Computed values

HfTi<sub>2</sub>CN<sub>2</sub> (space group No. 156), [0001] axis strained uniaxially by +3% by PBE -> unit-cell parameter a 3.088 Å, unit-cell edge length c 15.58 Å, theoretical density 8.111 g cm⁻³, mean NN distance 2.185 Å, min. Ti–1NN distance 2.154 Å, longest Ti–neighbour distance in the first coordination sphere 2.231 Å
carborundum (SiC) (space group No. 194) by GFN1-xTB (tight binding) -> relative energy vs. the R3m polymorph 855.9 meV atom⁻¹
PbCa<sub>3</sub>F<sub>8</sub> (space group No. 123), sheared by +5.4% between the [110] and [001] axes by HSE06@PBE -> theoretical E<sub>g</sub>^dir 6.059 eV
Au8S (space group F-43m) by LDA -> density of states within about 0.2 eV of the Fermi energy 0.151 states/eV per atom
MnCoAs4 (space group P2/m), +1% biaxial strain in the (001) plane by SevenNet-0 (machine-learned potential) -> average volume per atom 15.8 Å3/atom
VNb (space group No. 65), (010)-plane biaxial strain: -2.4% by PBE (remark: without LO-TO splitting) -> maximum zone-center phonon frequency (no LO-TO splitting) 239 cm^-1
HgAg<sub>3</sub> (space group No. 221) by PBE -> elastic stiffness constant C<sub>44</sub> 33.40 GPa, Poisson's ratio (Voigt–Reuss–Hill average) 0.376, v<sub>L</sub> (polycrystal) 3.131 km/s, aggregate shear-wave velocity V<sub>S</sub> 1.395 km/s, Debye temperature from elastic constants 176.0 K
NbTa<sub>2</sub>VO<sub>8</sub> (space group No. 44) by HSE06 -> net magnetic moment μ 0.32 μB per atom
Ag<sub>6</sub>CdCl<sub>8</sub> (space group No. 225) by PET-OMat-S (machine-learned potential) -> K<sub>0</sub> 34 GPa
ReMoW<sub>2</sub>S<sub>8</sub> (space group No. 187) by GFN1-xTB (tight binding) (remark: doubtful: it relaxed to a cell whose proportions differ from the given one's by over 8%) -> density of states within about 0.4 eV of the Fermi energy 0.204 states/eV per atom
TaOBr3 (space group C2/m) by r2SCAN+D3(BJ) -> theoretical density 5.862 g cm⁻³, mean NN distance 2.340 Å, unit-cell parameter a 16.26 Å, unit-cell edge length b 3.710 Å, unit-cell edge length c 9.347 Å, β (conventional cell) 118.7 °
HfSeTe, ultrathin sheet, biaxial in-plane strain ε = +6% by PW91 (remark: doubtful) -> ionization energy 5.38 eV
VNCl (space group No. 65), external pressure of 6 GPa by PBE -> unit-cell parameter a 6.274 Å, unit-cell edge length b 8.558 Å, unit-cell edge length c 2.955 Å, theoretical density 4.203 g cm⁻³, mean NN distance 2.042 Å, min. N–1NN distance 1.863 Å
AlInSb<sub>2</sub> (space group No. 160), external pressure of 4 GPa by PBE0@PBE -> theoretical E<sub>g</sub> 1.89 eV
Co<sub>3</sub>Pt<sub>2</sub>Fe<sub>2</sub> (space group No. 139), (100)-plane biaxial strain: +3% by PBE -> average volume per atom 13.3 Å3/atom
ZnCuO<sub>2</sub> (space group No. 51) by rev-vdW-DF2 -> average volume per atom 12.5 Å3/atom